Computed values

CuZnGe2O6 (R3), fixed CuZnSn2O6 cell / DFT-PBE (remark: doubtful) / net spin moment: 0.1 Bohr magnetons per atom
Fe2AsBr (P-6m2), magnetic moments reversed on every other (10-10) plane / DFT-PBEsol / net spin moment: 0.0 Bohr magnetons per atom
CaMnSb2 (I4/mmm) / DFT (LDA) (remark: not the ground state) / net spin moment: 0.8 Bohr magnetons per atom
EuNi3Ge2 (P6/mmm) / PBE+U / net spin moment: 1.2 Bohr magnetons per atom
Cs3Mn2O4 (Fddd) / PBE+U / net spin moment: 1.0 Bohr magnetons per atom
MnAs (manganese monoarsenide) (P63/mmc), initial structure: P63/mmc / DFT-PBEsol / net spin moment: 1.2 Bohr magnetons per atom [experimental value: saturation moment per atom = 1.7 μB (NiAs type)]
Li3V4FeO12 (C2) / PBE+U / net spin moment: 0.1 Bohr magnetons per atom
Mn3Ru3AsP2 (P-6), fixed Mn3Ni3AsP2 cell / WC / net spin moment: 0.9 Bohr magnetons per atom
BiVSe4 (Cm), at a pressure of 2 GPa / r²SCAN+rVV10 / net spin moment: 0.1 Bohr magnetons per atom
La3Sb3V2O14 (P1) / PBE+U / net spin moment: 0.0 Bohr magnetons per atom
MoHfO4 (Cmmm), at 8 GPa / DFT-PBEsol / net spin moment: 0.3 Bohr magnetons per atom
MnGeS2 (C2/m), on the lattice of MnSnS2 / DFT (LDA) / net spin moment: 0.0 Bohr magnetons per atom